Simulation summary

Crystal	Space group	Case	Functional	Result	lab value
Li7AgO4	P-43m	-	PBEsol	mean electron mass 0.53 m_e	-
CoFe	Pm-3m, No. 221	-	WC	density of states within about 0.2 eV of the Fermi level 0.684 states/eV per atom; spin polarisation near the Fermi level -58.93 %; largest spin moment on one atom 2.756 μB	ordered moment 3 μB (CuZn type, for Fe, ordered state)
Pt4S7Se	-	2D form, in-plane ε_xx = ε_yy = +2%	HSE06@PBE	computed smallest direct gap 2.448 eV	-
BiGeSbSe4	-	2D form	PBEsol	electron affinity 4.83 eV	-